First-principles data

compound & symmetry & system & theory & work function [eV] \\
\hline
NbW4Mo(1 0 0) & No. 12 & 15.5 Å thick film & SG4 & 4.2 \\